Simulation summary

## YSc₃Al₄N₈ (Cm)
r2SCAN+D3(BJ)-ATM results
E_f: -1.66 eV atom⁻¹

## HfTiPt9In (I4/mmm)
OFR2 results
remark: doubtful: it includes the strain energy of another functional's geometry
E_f: -0.84 eV atom⁻¹